Computed values

H2 adsorbate on Si-terminated NiSi2(111) bearing 7.8 Cl atoms nm⁻², in-plane cell area 1.15 nm² by rev-vdW-DF2 => Bader net charge Q_ads 0.00 e, adsorption-induced work function change 0.00 eV, highest adsorbate normal-mode frequency (harmonic approximation) 4291 cm⁻¹
Mo(CH2CHCH2)Cp(CO)2 adsorbed on Mo(110) precovered with 11.4 O per nm², in-plane cell area 1.75 nm² by rev-vdW-DF2 (remark: the layer rearranges into a higher form than its reference, and a lower one may exist; the layer has a lower arrangement that the search missed) => Bader net charge Q_ads -1.35 e, adsorption-induced work function change -1.05 eV, highest adsorbate normal-mode frequency (harmonic approximation) 3169 cm⁻¹
CH3CH2I adsorbate on Rh(111) with a preadsorbed Me-amd density of 2.5 nm⁻², 1.57 nm² cell, Me-amd: N,N'-dimethylacetamidinate by rev-vdW-DF2 => Bader net charge Q_ads 0.10 e, adsorption-induced work function change -0.10 eV, highest adsorbate normal-mode frequency (harmonic approximation) 3116 cm⁻¹
AlEt3 adsorbed on bare monoclinic HfO2(001), coverage 0.95 per nm², intact by r2SCAN+rVV10 (remark: the surface is metastable, as it has a lower form; at best metastable, as a reacted form is lower in r2SCAN+rVV10) => sum of the net atomic Bader charges over the adsorbate 0.17 e, vacuum-level change caused by the adsorbate -0.44 eV
N2O adsorbed on bare GaAs(110), coverage 0.74 per nm², intact by r2SCAN+rVV10 (remark: at best metastable, as a reacted form is lower in r2SCAN+rVV10) => sum of the net atomic Bader charges over the adsorbate -0.03 e, vacuum-level change caused by the adsorbate -0.21 eV
CH3 adsorbed on Si-terminated IrSi(011) (axes b < a < c) precovered with 7.6 Si per nm², 1.57 nm² cell by rev-vdW-DF2 => Bader net charge Q_ads -0.64 e, adsorption-induced work function change -0.19 eV, highest adsorbate normal-mode frequency (harmonic approximation) 3031 cm⁻¹
H2 on unpassivated hexagonal La2O3(0001), adsorbed as the whole molecule, 0.83 per square nanometre by r2SCAN+rVV10 => sum of the net atomic Bader charges over the adsorbate 0.00 e, vacuum-level change caused by the adsorbate -0.04 eV
hydrogen adatom on Al-terminated RuAl(100) bearing 16.1 preadsorbed hydrogen atoms per square nanometre, in-plane cell area 1.61 nm² by rev-vdW-DF2 (remark: the layer rearranges into a higher form than its reference, and a lower one may exist) => Bader net charge Q_ads -0.44 e, adsorption-induced work function change 0.23 eV, highest adsorbate normal-mode frequency (harmonic approximation) 1761 cm⁻¹
CH3(ads) on Si-terminated t-MoSi2(112) (O precoverage = 12.1 nm⁻²), in-plane cell area 1.24 nm² by rev-vdW-DF2 (remark: the surface itself rearranges; the layer rearranges into a higher form than its reference, and a lower one may exist; the layer has a lower arrangement that the search missed; may include a further rebuilding of the surface) => Bader net charge Q_ads -0.65 e, adsorption-induced work function change -0.53 eV, highest adsorbate normal-mode frequency (harmonic approximation) 3034 cm⁻¹
NH2NH on the (10-15) surface of ruthenium precovered with 8.9 NH species per nm², in-plane cell area 1.35 nm² by rev-vdW-DF2 => Bader net charge Q_ads -0.21 e, adsorption-induced work function change -0.48 eV, highest adsorbate normal-mode frequency (harmonic approximation) 3431 cm⁻¹
O2 on bare beta-Si3N4(10-10), adsorbed as the whole molecule, 0.76 per square nanometre by r2SCAN+rVV10 (remark: a bond of the surface opens) => sum of the net atomic Bader charges over the adsorbate -1.66 e, vacuum-level change caused by the adsorbate -0.05 eV, absolute Hirshfeld spin moment of the adsorbate 0.00 μ_B
CO2 adsorbed on bare GaN(10-10), coverage 1.01 per nm², intact by r2SCAN+rVV10 => sum of the net atomic Bader charges over the adsorbate -0.41 e, vacuum-level change caused by the adsorbate 0.61 eV
I adsorbed at the Si termination of MnP-type RhSi(011) (b < a < c axis convention) in the presence of 20.2 pre-adsorbed Rh per nm², in-plane cell area 1.58 nm² by rev-vdW-DF2 => Bader net charge Q_ads -0.06 e, adsorption-induced work function change -0.14 eV, highest adsorbate normal-mode frequency (harmonic approximation) 124 cm⁻¹
SiH3 adsorbed on bare monoclinic ZrO2(-111), coverage 0.75 per nm², intact by r2SCAN+rVV10 => sum of the net atomic Bader charges over the adsorbate 0.81 e, vacuum-level change caused by the adsorbate -0.03 eV, absolute Hirshfeld spin moment of the adsorbate 0.03 μ_B
cyclo[C(CH2)CHCCHCH] adsorbed on Al-terminated D023-ZrAl3(110) by rev-vdW-DF2 => Bader net charge Q_ads -2.27 e, work function change upon adsorption at one adsorbate per 1.47 nm² -0.10 eV, highest adsorbate normal-mode frequency (harmonic approximation) 3104 cm⁻¹
CH3CHOH adsorbate on Ir(111) with a preadsorbed Me-amd density of 2.5 nm⁻², 1.61 nm² cell, Me-amd: N,N'-dimethylacetamidinate by rev-vdW-DF2 => Bader net charge Q_ads -0.18 e, adsorption-induced work function change 0.13 eV, highest adsorbate normal-mode frequency (harmonic approximation) 3354 cm⁻¹